Simulation summary

At the HSE06 level, a defect pair of an O monovacancy and the H interstitial (V_O–H_i) in monoclinic hafnium oxide [P21/c] (oxygen site having 3 hafnium neighbours, mean distance 2.08 Å, excess of spin-up over spin-down worth 1 μB at charge +2 and 0 μB at charge +1, charge +1 relaxed to a metastable form) (remark: one charge is never the lowest (negative U); the pair isn't bound at some charges; the host also self-traps holes; such barriers missed their lab check, and real ones can be far lower) shows a classical hole capture barrier at charge +1 from the configuration coordinate diagram of 2.07 eV and a Marcus barrier for hole capture in charge state +1 of 2.10 eV.

At the r²SCAN level, a defect pair of a W atom occupying a Hf lattice site and the H interstitial (W_Hf–H_i) in ordered Hf0.5Zr0.5O2 [Pc] (total magnetization (μB): 1 for q = 0, 2 for q = -1, metastable minimum for q = 0) (remark: the host also self-traps holes; such barriers missed their lab check, and real ones can be far lower) shows a classical hole capture barrier at charge -1 from the configuration coordinate diagram of 1.54 eV and a Marcus barrier for hole capture in charge state -1 of 1.24 eV.

At the HSE06 level, Mg on Ga's site next to a vacancy of Ga in wurtzite GaN [P63mc] (net spin 3 μB at charge -1 and 2 μB at charge -2) (remark: the spin is unsure; the pair isn't bound at some charges; from an extrapolated curve; such barriers missed their lab check, and real ones can be far lower) shows a classical electron-capture energy barrier from the crossing of the configuration-coordinate curves, initial charge -1 of 0.56 eV.

According to HISS, a Co atom occupying an Al lattice site (CoAl) in wurtzite aluminum nitride (spin-polarized, total moment 4 μB at charge state 0 and 3 μB at charge state -1) (remark: from an extrapolated curve; such barriers missed their lab check, and real ones can be far lower) has a classical hole capture barrier at charge -1 from the configuration coordinate diagram of 0.82 eV.

At the DD-r²SCAN level, a Pt atom occupying a Zr lattice site (PtZr) in monoclinic zirconia (spin-polarized, total moment 0 μB at charge state 0 and 1 μB at charge state -1) (remark: one charge is never the lowest (negative U); the host also self-traps holes; such barriers missed their lab check, and real ones can be far lower) shows a classical hole capture barrier at charge -1 from the configuration coordinate diagram of 0.85 eV and a Marcus barrier for hole capture in charge state -1 of 0.75 eV.

At the DD-r²SCAN level, a Te atom occupying an O lattice site (TeO) in bixbyite indium oxide (spin-polarized, total moment 1 μB at charge state +1 and 0 μB at charge state 0) (remark: one charge is never the lowest (negative U); such barriers missed their lab check, and real ones can be far lower) shows a classical electron-capture energy barrier from the crossing of the configuration-coordinate curves, initial charge +1 of 0.00 eV and a Marcus barrier for electron capture in charge state +1 of 0.00 eV.

At the HSE06 level, a defect pair of a Ca atom occupying a Ga lattice site and an O monovacancy (CaGa–VO) in beta-gallium oxide [C2/m] (4 O around the Ga site (mean 1.84 Å) and 3 Ga around the O site (mean 1.91 Å), M = 1 μ_B for charge +2, 0 μ_B for charge +1, charge +1 in its metastable form) (remark: such barriers missed their lab check, and real ones can be far lower) shows a classical electron-capture energy barrier from the crossing of the configuration-coordinate curves, initial charge +2 of 0.89 eV.

According to HSE06, a Mn atom occupying a Ti lattice site (MnTi) in rutile (titanium dioxide) (spin-polarized, total moment 4 μB at charge state -1 and 5 μB at charge state -2) (remark: the carrier changes its orbital on the way; depends on the cell's size; from an extrapolated curve; such barriers missed their lab check, and real ones can be far lower) has a classical electron-capture energy barrier from the crossing of the configuration-coordinate curves, initial charge -1 of 0.01 eV.

At the HSE06 level, a Mn atom occupying a B lattice site (MnB) in cubic boron nitride (total magnetization (μB): 1 for q = +1, 2 for q = 0, metastable minimum for q = 0) (remark: a lower electronic state was found; such barriers missed their lab check, and real ones can be far lower) shows a classical hole capture barrier at charge 0 from the configuration coordinate diagram of 1.14 eV and a Marcus barrier for hole capture in charge state 0 of 1.04 eV.

According to HSE06, Hg on Ge's site in rutile GeO2 [P42/mnm] (net spin 1 μB at charge +1 and 2 μB at charge 0) (remark: such barriers missed their lab check, and real ones can be far lower) has a classical electron-capture energy barrier from the crossing of the configuration-coordinate curves, initial charge +1 of 1.07 eV, a Marcus barrier for electron capture in charge state +1 of 1.53 eV, a classical hole capture barrier at charge 0 from the configuration coordinate diagram of 0.03 eV and a Marcus barrier for hole capture in charge state 0 of 0.04 eV.

According to DD-r²SCAN, a defect pair of a C atom occupying an O lattice site and the K interstitial (C_O–K_i) in alpha-quartz silica (spin-polarized, total moment 1 μB at charge state 0 and 0 μB at charge state -1) (remark: such barriers missed their lab check, and real ones can be far lower) has a classical electron-capture energy barrier from the crossing of the configuration-coordinate curves, initial charge 0 of 2.17 eV and a Marcus barrier for electron capture in charge state 0 of 2.15 eV.

According to HSE06, an Y monovacancy (VY) in cubic yttrium oxide (Y site, CN = 6 (O), d_avg = 2.28 Å, M = 2 μB (q = +1), 1 μB (q = 0)) (remark: from an extrapolated curve; such barriers missed their lab check, and real ones can be far lower) has a classical electron-capture energy barrier from the crossing of the configuration-coordinate curves, initial charge +1 of 2.45 eV.

At the HSE06 level, a defect pair of a P atom occupying a C lattice site and the C self-interstitial (P_C–C_i) in 4H-silicon carbide [P63mc] (cubic-like C lattice site (k), N↑ − N↓ = 0 at charge +3 and 1 at charge +2 (moments in μB), local-minimum but not lowest-energy structure at charge +3) (remark: it has rearranged away from the named sites; the pair isn't bound at some charges; the carrier changes its orbital on the way; one vibration describes it poorly; from an extrapolated curve; such barriers missed their lab check, and real ones can be far lower) shows a classical electron-capture energy barrier from the crossing of the configuration-coordinate curves, initial charge +3 of 2.01 eV.

At the HSE06 level, a defect pair of substitutional C and substitutional C (CSi–CSi) in silicon-I (spin-polarized, total moment 1 μB at charge state -1 and 0 μB at charge state -2) (remark: the pair isn't bound at some charges; from an extrapolated curve; such barriers missed their lab check, and real ones can be far lower) shows a classical hole capture barrier at charge -2 from the configuration coordinate diagram of 2.48 eV.

At the r²SCAN level, a B atom occupying a Si lattice site (BSi) in sinoite (disilicon dinitride oxide) (spin-polarized, total moment 1 μB at charge state 0 and 0 μB at charge state -1) (remark: from an extrapolated curve; such barriers missed their lab check, and real ones can be far lower) shows a classical hole capture barrier at charge -1 from the configuration coordinate diagram of 0.02 eV and a Marcus barrier for hole capture in charge state -1 of 0.00 eV.

At the DD-r²SCAN level, a vacancy of O in cubic Sc2O3 [Ia-3] (net spin 0 μB at charge +2 and 1 μB at charge +1) (remark: such barriers missed their lab check, and real ones can be far lower) shows a classical electron-capture energy barrier from the crossing of the configuration-coordinate curves, initial charge +2 of 0.66 eV, a Marcus barrier for electron capture in charge state +2 of 0.58 eV, a classical hole capture barrier at charge +1 from the configuration coordinate diagram of 1.83 eV and a Marcus barrier for hole capture in charge state +1 of 1.59 eV.

According to HISS, a defect pair of a Li atom occupying a Zn lattice site and the F interstitial (Li_Zn–F_i) in IGZO (InGaZnO4) [P2/m] (cation-ordered structure, total magnetic moment 4 μB for q = +2 and 3 μB for q = +1) (remark: the same atoms are lower as another defect; such barriers missed their lab check, and real ones can be far lower) has a classical hole capture barrier at charge +1 from the configuration coordinate diagram of 0.14 eV.

According to HISS, a defect pair of an O monovacancy and an O monovacancy (VO–VO) in sapphire (alumina) (spin-polarized, total moment 0 μB at charge state 0 and 1 μB at charge state -1) (remark: such barriers missed their lab check, and real ones can be far lower) has a classical electron-capture energy barrier from the crossing of the configuration-coordinate curves, initial charge 0 of 0.05 eV and a Marcus barrier for electron capture in charge state 0 of 0.02 eV.

At the r²SCAN level, a vacancy of Si next to interstitial H in beta-Si3N4 [P63/m] (net spin 0 μB at charge +1 and 1 μB at charge 0, in a metastable form at charge 0) (remark: the same atoms are lower as another defect; the spin is unsure; such barriers missed their lab check, and real ones can be far lower) shows a classical hole capture barrier at charge 0 from the configuration coordinate diagram of 0.02 eV and a Marcus barrier for hole capture in charge state 0 of 0.01 eV.

According to r²SCAN, Sc on Hf's site in HfSiO4 [I41/amd] (net spin 1 μB at charge 0 and 0 μB at charge -1) (remark: the same atoms are lower as another defect; depends on the cell's size; from an extrapolated curve; such barriers missed their lab check, and real ones can be far lower) has a classical hole capture barrier at charge -1 from the configuration coordinate diagram of 0.05 eV and a Marcus barrier for hole capture in charge state -1 of 0.05 eV.

According to r²SCAN, a defect pair of a Se atom occupying an As lattice site and an As monovacancy (SeAs–VAs) in cubic gallium arsenide (total magnetization (μB): 1 for q = -1, 0 for q = -2, metastable minimum for q = -1) (remark: one charge is never the lowest (negative U); the same atoms are lower as another defect; it has rearranged away from the named sites; from an extrapolated curve; such barriers missed their lab check, and real ones can be far lower) has a classical hole capture barrier at charge -2 from the configuration coordinate diagram of 0.61 eV.

According to r²SCAN, Ir on Ga's site in zinc-blende GaP [F-43m] (net spin 0 μB at charge 0 and 1 μB at charge -1, in a metastable form at charge -1) (remark: the spin is unsure; from an extrapolated curve; such barriers missed their lab check, and real ones can be far lower) has a classical electron-capture energy barrier from the crossing of the configuration-coordinate curves, initial charge 0 of 1.17 eV.

According to HSE06, a defect pair of a Na atom occupying a Zn lattice site and an O monovacancy (NaZn–VO) in B4 zinc oxide (spin-polarized, total moment 0 μB at charge state +1 and 1 μB at charge state 0) (remark: one charge is never the lowest (negative U); from an extrapolated curve; such barriers missed their lab check, and real ones can be far lower) has a classical electron-capture energy barrier from the crossing of the configuration-coordinate curves, initial charge +1 of 0.19 eV, a Marcus barrier for electron capture in charge state +1 of 0.20 eV and a Marcus barrier for hole capture in charge state 0 of 0.34 eV.